Calculated properties

compound & system & theory & remark & result \\
\hline
bare Cu(111) slab & I atom (bonded to 3 Cu of the surface; one of 3 alike) of reacted InI3 (split into In (on Cu) and 3 × I (on Cu)), surface coverage 1.14 nm⁻² & RPBE ΔSCF on r2SCAN+rVV10 geometries & its lab check passed, but had no case like this; other products may be lower & I 3d5/2 BE (vs. EF, one-point calibration to experiment) 619.50 eV \\
bare NiSi(010), in the setting Pnma, whose b is the shortest axis & I atom (bonded to 2 Ni of the surface) of reacted TiI4 (split into I2Ti (on Ni and Si), I (on Si) and I (on Ni)), coverage 0.89 per nm² & RPBE ΔSCF on r2SCAN+rVV10 geometries & its lab check passed, but had no case like this; the thin slab distorts; the surface is metastable, as it has a lower form; other products may be lower & I 3d5/2 BE (vs. EF, one-point calibration to experiment) 619.00 eV \\
hydroxylated m-HfO2(-111) with terminal and bridging OH coverages of 2.3 and 2.3 nm⁻² & I atom (bonded to Hf of the surface) of intact adsorbed SiI4, surface coverage 0.76 nm⁻² & r2SCAN ΔSCF on r2SCAN+rVV10 geometries & its lab check passed, but had no case like this; partly dissociated, with a bond stretched by over 18%; at best metastable, as a reacted form is lower & I 3d5/2 binding energy (referenced to the vacuum level of the adsorbate-free surface, calibrated to one measured line) 624.02 eV \\